alpha-Al$_{2}$O$_{3}$, defect pair of substitutional C on the O site and an O vacancy, charge -1, C1 symmetry
functional: DFT-r2SCAN
average distance between the defect C atom and 4 neighboring Al atoms: 1.877 Å
net spin magnetic moment: 1 μB